With PET-OMat-S (machine-learned potential), we obtain for Cu2MnSn [Cmcm, No. 63] (-0.75% isotropic strain within the (100) plane) an energy relative to the unstrained structure of 0.759 meV per atom and a mean in-plane stress σ_∥ (positive = tensile) of -1.103 GPa. With LDA, we obtain for Zn2SSe [P3m1] (-1% uniaxial strain along [11-20]) an energy relative to the unstrained structure of 0.632 meV per atom and a uniaxial stress (tension positive) of -0.950 GPa. Calculations on HfZr2NbO8 [Pmm2, No. 25] (-1.6% uniaxial strain parallel to [001]) with PBE yield an energy relative to the unstrained structure of 2.484 meV per atom and a uniaxial stress (tension positive) of -4.194 GPa. Calculations on ordered Sn0.625Ge0.375 [P-43m, No. 215] (+1.2% isotropic strain within the (001) plane) with MACE-MPA-0 (machine-learned potential) yield an energy relative to the unstrained structure of 1.120 meV per atom and a mean in-plane stress σ_∥ (positive = tensile) of 0.486 GPa. With MACE-MPA-0 (machine-learned potential), we obtain for Al3NPAs [P3m1] (+1.5% uniaxial strain along [0001]) an energy relative to the unstrained structure of 2.086 meV per atom and a uniaxial stress (tension positive) of 2.493 GPa. With PET-OMat-S (machine-learned potential), we obtain for cubic SrTiO3 [Pm-3m] (-0.5% uniaxial strain along [001]) an energy relative to the unstrained structure of 0.266 meV per atom and a uniaxial stress (tension positive) of -1.379 GPa. Calculations on Ba2ZrTiO6 [Fm-3m] (+1.6% biaxial strain in the (110) plane) with r²SCAN yield an energy relative to the unstrained structure of 7.416 meV per atom and a mean in-plane stress σ_∥ (positive = tensile) of 5.259 GPa. Calculations on ordered Ge0.75Si0.25O2 [P2/m, No. 10] (+2.4% biaxial strain parallel to (010), zero out-of-plane strain) with rigid-ion Morse (force field) yield an energy relative to the unstrained structure of 18.41 meV per atom and a mean in-plane stress σ_∥ (positive = tensile) of 12.36 GPa. Calculations on Si2CGe [P-4m2, No. 115] (+2% uniaxial strain parallel to [110]) with GFN1-xTB (tight binding) yield an energy relative to the unstrained structure of 2.622 meV per atom and a uniaxial stress (tension positive) of 2.691 GPa. With PET-OMat-S+D3(BJ) (machine-learned potential), we obtain for HgFeAl4Se8 [F-43m, No. 216] (+2.25% isotropic strain within the (001) plane) an energy relative to the unstrained structure of 4.415 meV per atom and a mean in-plane stress σ_∥ (positive = tensile) of 1.383 GPa. Calculations on ordered W0.5Mo0.5O2 [P-6m2, No. 187] (+1% uniaxial strain parallel to [1-100]) with PBE+D3(BJ) yield an energy relative to the unstrained structure of 1.488 meV per atom and a uniaxial stress (tension positive) of 4.331 GPa. With r²SCAN, we obtain for wurtzite BN (+3% uniaxial strain parallel to [0001]) an energy relative to the unstrained structure of 16.14 meV per atom and a uniaxial stress (tension positive) of 28.04 GPa.